In₄Cu₂SbPTe₄ in C222, orthorhombic by BEEF-vdW => calculated band gap 0.00 eV